With PBEsol, we obtain for SrMg$_2$Bi$_2$ in P$\bar{3}$m1, #164 a mean electron mass of 0.04 electron masses.
Calculations on SrCaSi in Pnma, #62 (under biaxial strain of +2% in the (001) plane) with r2SCAN yield a mean electron mass of 0.31 electron masses.
With rigid-ion Morse (force field), we obtain for Ba$_3$Ti$_2$SnO$_9$ in Cmmm, #65 (under biaxial strain of +0.75% in the (010) plane) an energy relative to the unstrained cell of 1.521 meV/atom and a mean in-plane stress, positive in tension of 2.434 GPa.
Calculations on WMo$_3$Te$_8$ in Imm2, #44 (-3.6% biaxial (001) strain at constant perpendicular cell length) with rev-vdW-DF2 yield a hole mass (harmonic mean over directions) of 0.567 m_e, an energy relative to the unstrained cell of 24.98 meV/atom and a mean in-plane stress, positive in tension of -4.853 GPa.